DFT results

## CuB2O4 in I-42d
r2SCAN+U results
G: 114 GPa
Young's modulus: 286 GPa

## double perovskite Ca3WO6
r²SCAN results
G: 69 GPa
Young's modulus: 177 GPa

## rhombohedral Li9Ta11N16 in R-3m
r²SCAN results
G: 157 GPa
Young's modulus: 371 GPa

## CrNb4V2SiO20 in P2
r²SCAN results
G: 49 GPa
Young's modulus: 110 GPa